Calculations on the gas-phase dissociation SnCl2(C2H4) → SnCl(C2H4) + Cl with r²SCAN-D4//ωB97X-D3(BJ) (remark: not checked against measurements) yield a bond dissociation energy (BDE) at 0 K of 3.64 eV.
With r²SCAN-D4//ωB97X-D3(BJ), we obtain for the dissociation of gaseous Ti(SiH$_{3}$)$_{4}$ into Ti(SiH$_{3}$)$_{3}$ and SiH$_{3}$ (remark: not checked against measurements) a bond dissociation energy (BDE) at 0 K of 1.77 eV.
With PBE0-D3(BJ)//ωB97X-D3(BJ), we obtain for the gas-phase dissociation GaMe2Ph → GaMe2 + Ph (remark: not checked against measurements) a bond dissociation energy (BDE) at 0 K of 3.61 eV.
Calculations on the gas-phase dissociation Ru(CO)4(OH2) → Ru(CO)3(OH2) + CO with PBE0-D3(BJ)//ωB97X-D3(BJ) (remark: not checked against measurements) yield a bond dissociation energy (BDE) at 0 K of 1.16 eV.
Calculations on the gas-phase dissociation ZnCl2(NMe3) → ZnCl(NMe3) + Cl with PBE0-D3(BJ)//ωB97X-D3(BJ) (remark: not checked against measurements) yield a bond dissociation energy (BDE) at 0 K of 4.61 eV.
Calculations on cleavage of the WCl–F bond in gas-phase WFCl with B2GP-PLYP-D3(BJ)//ωB97X-D3(BJ) (remark: not checked against measurements; includes a large, rough spin-orbit shift; a ground state's spin is unsure) yield a bond dissociation energy (BDE) at 0 K of 6.15 eV.
Calculations on the gas-phase dissociation GeMe2Cl2 → GeMe2Cl + Cl with B2GP-PLYP-D3(BJ)//ωB97X-D3(BJ) (remark: not checked against measurements) yield a bond dissociation energy (BDE) at 0 K of 4.26 eV.
With r²SCAN-D4//ωB97X-D3(BJ), we obtain for the gas-phase dissociation GaF3(OMe2) → GaF2(OMe2) + F (remark: not checked against measurements) a bond dissociation energy (BDE) at 0 K of 5.50 eV.
Calculations on cleavage of the BCl$_{2}$–F bond in gas-phase BFCl$_{2}$ with CCSD(T)//ωB97X-D3(BJ) (remark: not checked against measurements) yield a bond dissociation energy (BDE) at 0 K of 7.09 eV.
Calculations on cleavage of the GaHF–F bond in gas-phase GaHF$_{2}$ with PBE0-D3(BJ)//ωB97X-D3(BJ) (remark: not checked against measurements) yield a bond dissociation energy (BDE) at 0 K of 5.27 eV.
With ωB97M-V//ωB97X-D3(BJ), we obtain for cleavage of the WCl–S bond in gas-phase WSCl (remark: not checked against measurements) a bond dissociation energy (BDE) at 0 K of 5.46 eV.
With B2GP-PLYP-D3(BJ)//ωB97X-D3(BJ), we obtain for cleavage of the GaF$_{2}$–H bond in gas-phase GaHF$_{2}$ (remark: not checked against measurements) a bond dissociation energy (BDE) at 0 K of 3.33 eV.